Calculations on AgMg5 in P-62m with MACE-MPA-0 (machine-learned potential) yield a formation energy of -0.07 eV per atom.
Calculations on AuGa2AlAs4 in I-42m with HSE06 yield a formation energy of -0.21 eV per atom.